MgHfRh4Zn2 (space group P4/mmm); DFT-LDA; mean atomic volume: 14.0 Å3/atom
Li2InAlSeS3 (space group Cm); PET-MAD-S 1.6 (machine-learned potential); S-wave velocity of the polycrystalline material: 2.618 km/s; Debye temperature from elastic wave velocities: 311.0 K